When the F(O)–Va(Si) complex in sinoite (Si2N2O) (charge -2, spin 1/2, about C1 symmetry, nucleus: N with 2 Si at 1.62 to 1.63 Å, 3.0 Å from the atom with the most spin) is calculated with DFT-HSE06, the net p spin on the atom (in its PAW sphere) is 0.044 electrons.